Calculated properties

trigonal Hf3Zr2S3Se7 (P3m1), (0001) biaxial strain, ε_∥ = +1.5%, ε_⊥ = 0 / rVV10 / energy relative to the unstrained cell 4.950 meV/atom / mean in-plane stress, positive in tension 2.025 GPa
monoclinic ordered Sn0.25Si0.75O2 (C2/m), under uniaxial strain of -1% in the [010] direction / DFT-LDA (remark: doubtful: it includes the strain energy of another functional's geometry) / energy relative to the unstrained cell -0.439 meV/atom
tetragonal BST50 (P4mm), ε = +1.6% along [110], all other strain components zero / GGA-PBEsol / energy relative to the unstrained cell 2.897 meV/atom / uniaxial stress, positive in tension 5.139 GPa
L12 AuCu3 (Pm-3m), +0.8% biaxial strain in the (001) plane / PET-OMat-S (machine-learned potential) / energy relative to the unstrained cell 0.584 meV/atom / mean in-plane stress, positive in tension 0.860 GPa